formula; system; method; remark; ¹⁷⁷Hf isotropic hyperfine parameter a_iso [MHz]; ¹⁷⁷Hf dipolar HFC A_dip (A∥ = A_iso + 2A_dip) [MHz]
monoclinic hafnia; barium–barium defect pair (Ba_Hf–Ba_Hf), charge -1, spin 1/2, about C1 symmetry, nucleus: Hf with 7 O at 2.01 to 2.28 Å, 2.01 Å from the atom with the most spin; r2SCAN on HSE06 geometries; "this charge is never the stable one; the isotropic part lacks core polarization"; -24.2; -0.66